Simulation summary

HSE06 run on α-Al2O3 (R-3c, #167), defect pair of copper at an interstitial site and a magnesium atom occupying an aluminum lattice site, defect charge -1, electron spin 1/2, point symmetry ~C3 (remark: this charge is never the stable one) finished: spin population summed over all Al atoms = 0.32 electrons, spin population summed over all Cu atoms = 0.22 electrons, spin population summed over all Mg atoms = 0.00 electrons, spin population summed over all O atoms = 0.45 electrons
DD-PBE0 on HSE06 geometries run on 2H-AlN, palladium atom occupying an aluminum lattice site, charge q = +1, electron spin 1, symmetry ≈ C_3v finished: spin population summed over all Al atoms = 0.07 electrons, spin population summed over all N atoms = 1.14 electrons, spin population summed over all Pd atoms = 0.79 electrons